First-principles data

crystal, space group, system, theory, volume [Å³ per atom]
Nb8Re, I4/mmm, at p = 12 GPa, GFN1-xTB (tight binding), 17